| crystal | symmetry | case | functional | remark | result |
|---|---|---|---|---|---|
| Ta2AsP | Imm2 | - | PBE | - | ΔH$_f$ -0.73 eV/atom |
| GaSe | - | sheet, two layers, turned 180°, Se over Ga | PBEsol+D3(BJ) | - | CBM depth below vacuum 3.83 eV |
| Al$_2$As$_2$GaP | Imm2 | - | PBE+D3 | doubtful: it includes the strain energy of another functional's geometry | ΔH$_f$ -0.47 eV/atom |
| GeI$_2$LaLu | - | nanosheet, double layer, interlayer rotation 180°, I at the Lu top site | PBE+D3(BJ) | - | bilayer binding energy 0.252 J m⁻² |
| AsIS | Pnma | - | r2SCAN+D3(BJ) | - | ρ$_{calc}$ 4.717 g cm⁻³; average distance from each atom to its closest neighbor 2.484 Å; a 8.507 Å; unit-cell edge length b 3.859 Å; c lattice constant 10.03 Å; average distance from As to its 3 nearest neighbors 2.456 Å |
| A-type O$_3$Y$_2$ | P$\bar{3}$m1 | - | mBJ | - | effective mass of electrons 0.92 m₀ |
| AlInSb$_2$ | P3m1 | - | PBEsol0 | - | calculated band gap 1.49 eV |
| GaS | - | nanosheet, double layer, interlayer rotation 180°, S at the Ga top site | PBE+D3(BJ) | - | calculated band gap 2.09 eV |